VAlO₃(100) slab [P2₁/m, #11], 19.6 Å film by GGA-PBEsol (remark: not the ground state) -> magnetic moment 0.40 μB per atom
Rb₃NiO₂, (100) film, about 9 Å thick, with K for the outermost Rb by optB88-vdW -> magnetic moment 0.18 μB per atom
TaNbCrRu(110) slab [P4mm, #99], 6.6 Å film by MS-PBEl -> magnetic moment 0.42 μB per atom
MnFe₂Co₈Ni [Cmm2, #35] by r²SCAN -> magnetic moment 1.96 μB per atom
CaFeNiSi2 [I-4m2], (100) surface, 7.7 Å film by r²SCAN -> magnetic moment 0.44 μB per atom
MnNiSe₂(101̄0) slab [P3̄m1, #164], 6.3 Å film by HSE (remark: doubtful) -> magnetic moment 0.75 μB per atom
CeTeCl(100) slab [P4/nmm, #129], 4.4 Å film by PBEsol+SOC -> magnetic moment 0.31 μB per atom
Fe2Pd3Ni, (100) film, about 12 Å thick ({112} on the underlying tetragonal axes), with Ru for the outermost Fe by r²SCAN -> magnetic moment 1.35 μB per atom
1T-VSe₂ by r2SCAN+D3(BJ) -> magnetic moment 0.35 μB per atom
hollandite-type MnO₂(110) slab, 6.9 Å film by r²SCAN (remark: not the ground state) -> magnetic moment 1.00 μB per atom
RbCrI₃(100) slab [C2/m, #12], 13.6 Å film by HSE12 -> magnetic moment 0.80 μB per atom
MnV₂Co₄Ga [I4mm, #107] by GAM -> magnetic moment 0.99 μB per atom